{"compound": "CsYIr4Ge2Si2", "space_group": "P4/mmm", "method": "r²SCAN", "net spin moment [μB/atom]": 0.00}
{"compound": "Ta4Ni20Po3TeSe4", "space_group": "Amm2", "method": "r2SCAN+rVV10", "net spin moment [μB/atom]": 0.00}
{"compound": "Ba2La2FeCrTi2O12", "space_group": "Pm", "method": "r²SCAN", "remark": "the magnetic order is undecided", "net spin moment [μB/atom]": 0.10}
{"compound": "TaVSi", "space_group": "Pnma", "method": "r²SCAN", "net spin moment [μB/atom]": 0.00}
{"compound": "Y11Al2Ge8", "space_group": "I4/mmm", "method": "r²SCAN", "net spin moment [μB/atom]": 0.00}
{"compound": "Na3LiPt4As4S8", "space_group": "P1", "method": "rev-vdW-DF2", "net spin moment [μB/atom]": 0.00}
{"compound": "Li3B2N2", "space_group": "Immm", "method": "r2SCAN+rVV10", "net spin moment [μB/atom]": 0.00}
{"compound": "Ti4Sb2S11", "space_group": "P-1", "method": "r2SCAN+rVV10", "net spin moment [μB/atom]": 0.00}
{"compound": "Ti2Cr2ZnSi7", "space_group": "C2/c", "method": "r²SCAN", "net spin moment [μB/atom]": 0.00}
{"compound": "Ba2HoInSe5", "space_group": "Cmc2_1", "method": "r2SCAN+rVV10", "remark": "4f moments left out", "net spin moment [μB/atom]": 0.00}
{"compound": "RhGe2", "space_group": "Cmcm", "method": "r²SCAN", "net spin moment [μB/atom]": 0.00}
{"compound": "CsPt5SnTe2", "space_group": "Cmmm", "method": "GGA-PBEsol", "net spin moment [μB/atom]": 0.00}
{"compound": "Y2AlSi2", "space_group": "Immm", "method": "r²SCAN", "net spin moment [μB/atom]": 0.00}
{"compound": "Mg15BeSi16As24P8", "space_group": "P1", "method": "r2SCANh", "net spin moment [μB/atom]": 0.00}
{"compound": "Mg3V2O5", "space_group": "C2/m", "method": "r2SCAN+U", "net spin moment [μB/atom]": 0.00}
{"compound": "KMnW2O8", "space_group": "P-1", "method": "r2SCAN+U", "net spin moment [μB/atom]": 0.00}